Computed values

amorphous oxide with a metal composition of In:Ga:Zn = 5:1:3, O atom (bonded to 2 In and 2 Zn; 3.36 Å from the defect) at an O vacancy (charge 0; the missing O was bonded to 3 In and 1 Zn; nearest metals Zn at 1.7 Å, In at 2.0 Å, In at 2.2 Å, In at 2.8 Å and Zn at 3.0 Å) | r2SCAN (remark: such values missed their lab check; a learned potential made the glass; it may ionize in a larger cell; the sign means little, as η is near 1) | quadrupole coupling C_Q of ¹⁷O: 1.93 MHz | field-gradient asymmetry η: 0.95
SiO2/Si(110), added P atom (bonded to 3 O at 1.59 to 1.64 Å; 4.3 Å into the amorphous SiO2 from the interface) at a Si dangling bond (backed by three O) with P in place of the Si (charge 0; 4.3 Å into the amorphous SiO2 from the interface) in a stack | HSE06 (remark: one small model of the interface) | intrinsic-atomic-orbital (IAO) charge of P (ground state): 1.32 e